Simulation summary

freestanding (101)-oriented HfO2 thin film 8 cation layers thick, cut from the ferroelectric orthorhombic Pca2_1 phase, polar axis along c, 1×2 cell, OH⁻ added to the positive face and H⁺ to the negative face, 3 of each per 73 Å² cell
functional: r2SCAN+rVV10
remark: not checked against measurements
eff. coordination no., cation layer 1 from the positive-polarization side: 5.4
eff. coordination no., cation layer 2 from the positive-polarization side: 6.8
eff. coordination no., cation layer 3 from the positive-polarization side: 7.1
eff. coordination no., cation layer 4 from the positive-polarization side: 6.7
eff. coordination no., cation layer 5 from the positive-polarization side: 6.7
eff. coordination no., cation layer 6 from the positive-polarization side: 6.7

freestanding (101)-oriented ZrO2 thin film 8 cation layers thick, cut from the ferroelectric orthorhombic Pca2_1 phase, polar axis c, in-plane lattice relaxed, with areas as cut, with 1 × (OH⁻ added on the positive face and H⁺ added on the negative face) per 37 Å² cell
functional: r2SCAN+rVV10
remark: not checked against measurements
eff. coordination no., cation layer 1 from the positive-polarization side: 5.3
eff. coordination no., cation layer 2 from the positive-polarization side: 6.9
eff. coordination no., cation layer 3 from the positive-polarization side: 6.9
eff. coordination no., cation layer 4 from the positive-polarization side: 6.7
eff. coordination no., cation layer 5 from the positive-polarization side: 6.7
eff. coordination no., cation layer 6 from the positive-polarization side: 6.8